First-principles data

* Ge2Nb2O7 [P21, #4]: r2SCAN shifted to the HSE06 gap calculated onset above band gap 0.36 eV, onset of direct absorption at 10 per μm 3.42 eV, direct absorption at 589 nm 0.00 per μm, efficiency of an ideal solar cell 0.5 μm thick by direct absorption 4.0 %
* Dy2GeI2 [P-3m1, #164]: r2SCAN+rVV10 shifted to the HSE06 gap (remark: 4f levels left out) calculated onset above band gap 0.45 eV, onset of direct absorption at 10 per μm 0.94 eV, direct absorption at 589 nm 32 per μm, efficiency of an ideal solar cell 0.5 μm thick by direct absorption 8.7 %
* Cs2NiCrS4 [Fddd]: r2SCAN+rVV10 shifted to the HSE06 gap calculated onset above band gap 0.27 eV, onset of direct absorption at 10 per μm 1.86 eV, efficiency of an ideal solar cell 0.5 μm thick by direct absorption 22.9 %
* FrBiTe2 [R-3m]: r2SCAN+rVV10 shifted to the HSE06 gap calculated onset above band gap 0.30 eV, onset of direct absorption at 10 per μm 2.08 eV, direct absorption at 589 nm 12 per μm, efficiency of an ideal solar cell 0.5 μm thick by direct absorption 21.1 %
* Li3InAs2 [Ibam]: r2SCAN shifted to the HSE06 gap calculated onset above band gap 0.89 eV, onset of direct absorption at 10 per μm 2.21 eV, direct absorption at 589 nm 4.6 per μm, efficiency of an ideal solar cell 0.5 μm thick by direct absorption 10.8 %
* CsTiI2Cl [Cmcm, #63]: r2SCAN+U+rVV10 shifted to the HSE06 gap calculated onset above band gap 0.93 eV, onset of direct absorption at 10 per μm 4.15 eV, direct absorption at 589 nm 0.00 per μm, efficiency of an ideal solar cell 0.5 μm thick by direct absorption 1.8 %
* Cs2TiI4F2 [C2/m]: r2SCAN+rVV10 shifted to the HSE06 gap calculated onset above band gap 0.32 eV, onset of direct absorption at 10 per μm 2.26 eV, direct absorption at 589 nm 1.5 per μm, efficiency of an ideal solar cell 0.5 μm thick by direct absorption 18.4 %
* Rb3Pm3ZrS8 [R-3m, #166]: r2SCAN+rVV10 shifted to the HSE06 gap (remark: 4f levels left out) calculated onset above band gap 0.40 eV, onset of direct absorption at 10 per μm 3.47 eV, direct absorption at 589 nm 0.00 per μm, efficiency of an ideal solar cell 0.5 μm thick by direct absorption 3.5 %
* TlHS4 [P-1, #2]: r2SCAN+rVV10 shifted to the HSE06 gap calculated onset above band gap 0.27 eV, onset of direct absorption at 10 per μm 2.90 eV, direct absorption at 589 nm 0.00 per μm, efficiency of an ideal solar cell 0.5 μm thick by direct absorption 7.5 %
* Cs2Cu2HfTe4 [C222, #21]: r2SCAN+rVV10 shifted to the HSE06 gap calculated onset above band gap 0.52 eV, onset of direct absorption at 10 per μm 3.11 eV, direct absorption at 589 nm 0.00 per μm, efficiency of an ideal solar cell 0.5 μm thick by direct absorption 9.4 %
* FrNH2 [P21/m]: r2SCAN shifted to the HSE06 gap calculated onset above band gap 0.32 eV, onset of direct absorption at 10 per μm 4.77 eV, direct absorption at 589 nm 0.00 per μm, efficiency of an ideal solar cell 0.5 μm thick by direct absorption 4.0 %
* PbS [P63mc, #186]: r2SCAN shifted to the HSE06 gap + SOC calculated onset above band gap 0.17 eV, onset of direct absorption at 10 per μm 1.96 eV, direct absorption at 589 nm 17 per μm, efficiency of an ideal solar cell 0.5 μm thick by direct absorption 9.3 %
* K4Ce3S8 [R-3m]: r2SCAN+rVV10 shifted to the HSE06 gap calculated onset above band gap 0.14 eV, onset of direct absorption at 10 per μm 2.68 eV, direct absorption at 589 nm 0.00 per μm, efficiency of an ideal solar cell 0.5 μm thick by direct absorption 16.2 %
* CrSbI6 [C2]: r2SCAN+U+rVV10 shifted to the HSE06 gap calculated onset above band gap 0.24 eV, onset of direct absorption at 10 per μm 2.33 eV, direct absorption at 589 nm 1.2 per μm, efficiency of an ideal solar cell 0.5 μm thick by direct absorption 23.0 %
* CoSbO2I [P21/m]: r2SCAN+U+rVV10 shifted to the HSE06 gap calculated onset above band gap 0.17 eV, onset of direct absorption at 10 per μm 3.34 eV, direct absorption at 589 nm 0.00 per μm, efficiency of an ideal solar cell 0.5 μm thick by direct absorption 5.8 %
* Pu2BrCl8 [P-1]: r2SCAN+rVV10 shifted to the HSE06 gap calculated onset above band gap 0.08 eV, onset of direct absorption at 10 per μm 1.64 eV, direct absorption at 589 nm 5.4 per μm, efficiency of an ideal solar cell 0.5 μm thick by direct absorption 28.3 %
* Ag2ZrS3 [Cc]: r2SCAN shifted to the HSE06 gap calculated onset above band gap 0.24 eV, onset of direct absorption at 10 per μm 2.18 eV, direct absorption at 589 nm 7.8 per μm, efficiency of an ideal solar cell 0.5 μm thick by direct absorption 23.6 %
* Ca3AlP3 [P21/c]: r2SCAN shifted to the HSE06 gap calculated onset above band gap 0.43 eV, onset of direct absorption at 10 per μm 2.72 eV, direct absorption at 589 nm 0.00 per μm, efficiency of an ideal solar cell 0.5 μm thick by direct absorption 8.5 %
* LaMn2CmO6 [Pmc21, #26]: r2SCAN+U shifted to the HSE06 gap calculated onset above band gap 0.99 eV, onset of direct absorption at 10 per μm 2.76 eV, direct absorption at 589 nm 0.064 per μm, efficiency of an ideal solar cell 0.5 μm thick by direct absorption 8.3 %
* BaYSe2F [P4/mmm, #123]: r2SCAN+rVV10 shifted to the HSE06 gap calculated onset above band gap 0.41 eV, onset of direct absorption at 10 per μm 3.45 eV, direct absorption at 589 nm 0.00 per μm, efficiency of an ideal solar cell 0.5 μm thick by direct absorption 6.2 %
* Rb2PdC2 [P-3m1, #164]: r2SCAN shifted to the HSE06 gap calculated onset above band gap 0.00 eV, onset of direct absorption at 10 per μm 2.49 eV, direct absorption at 589 nm 0.00 per μm, efficiency of an ideal solar cell 0.5 μm thick by direct absorption 14.2 %
* Pd2Se3 [Pmmn]: r2SCAN+rVV10 shifted to the HSE06 gap calculated onset above band gap 0.74 eV, onset of direct absorption at 10 per μm 1.91 eV, direct absorption at 589 nm 21 per μm, efficiency of an ideal solar cell 0.5 μm thick by direct absorption 14.5 %
* KCo(SO4)2 [C2/m, #12]: r2SCAN+U shifted to the HSE06 gap calculated onset above band gap 0.10 eV, onset of direct absorption at 10 per μm 2.71 eV, direct absorption at 589 nm 0.00 per μm, efficiency of an ideal solar cell 0.5 μm thick by direct absorption 11.1 %
* RbPbSb [P63mc, #186]: r2SCAN shifted to the HSE06 gap + SOC calculated onset above band gap 0.05 eV, onset of direct absorption at 10 per μm 1.25 eV, direct absorption at 589 nm 28 per μm, efficiency of an ideal solar cell 0.5 μm thick by direct absorption 5.5 %